Simulation summary

We ran r2SCAN meta-GGA on Ni3Ga2Si in P-3m1 and found that its E_f is -0.35 eV atom⁻¹.

We ran r2SCAN meta-GGA on FeCo2Ni2 in I4/mmm and found that its E_f is -0.05 eV atom⁻¹.

We ran r2SCAN meta-GGA on Co1 Ni12 Re1 Zn2 in P4/mmm and found that its E_f is -0.06 eV atom⁻¹.

When Ag2 Mg3 Si2 in I4̄2d is calculated with r2SCAN+rVV10, the E_f is -0.01 eV atom⁻¹.

We ran HSE06 hybrid DFT on Hg1 La2 O2 Te2 in P4₂/nmc and found that its E_f is -2.31 eV atom⁻¹.

When Nb2 S2 Ta3 Ti2 in I4/mmm is calculated with r2SCAN meta-GGA, the E_f is -0.68 eV atom⁻¹.

We ran r2SCAN meta-GGA on LiWAsO6 in P42nm and found that its E_f is -1.91 eV atom⁻¹.

When In1 Pb1 Rh2 in Fm3̄m is calculated with r2SCAN meta-GGA, the E_f is -0.18 eV atom⁻¹.

When Cd15 Sn1 Te16 in I4̄3m is calculated with r2SCAN meta-GGA, the E_f is -0.52 eV atom⁻¹.

When Nb4 S4 Si1 in I4/mcm is calculated with DFT (PBEsol), the E_f is -0.99 eV atom⁻¹.

When Ge2 Hf1 Se2 in P4/nmm is calculated with r2SCAN+rVV10, the E_f is -0.64 eV atom⁻¹.

When Re2GeSi2 in I4/mmm (no spin) is calculated with r2SCAN meta-GGA, the E_f is -0.16 eV atom⁻¹.

We ran r2SCAN meta-GGA on Cu6 O8 Sr5 in Im3̄m and found that its E_f is -1.76 eV atom⁻¹.

When Ga14 In13 P27 Sn2 in Pm is calculated with r2SCANh, the E_f is -0.40 eV atom⁻¹.

When C4 N2 S2 Zr7 in P3̄m1 is calculated with r2SCAN meta-GGA, the E_f is -1.39 eV atom⁻¹.

We ran r2SCAN meta-GGA on Bi1 Pb3 Te4 in Pm3̄m and found that its E_f is -0.38 eV atom⁻¹.